CdZn2Se3 (P3m1), at 1.5 GPa by HISS => mean atomic volume 24 A^3/atom